Calculated properties

Pt(111)/monoclinic HfO2(010)/Pt(111) stack, Hf atom (bonded to 5 O at 1.99 to 2.22 Å, 1 H at 2.31 Å and 1 Pt at 3.00 Å; bonded to the added H; 3.0 Å into the monoclinic HfO2(010) from the electrode's outer plane) at H on O's site (1.7 Å into the monoclinic HfO2(010) from the electrode's outer plane) in a stack / LAK ΔSCF on r²SCAN geometries (remark: atoms' shifts narrowly missed their lab check; one small model of the interface; the oxide's binding energies are probably too high) / Hf 4f BE shift vs. HfF4(g) (solid from EF, gas from E_vac): -8.84 eV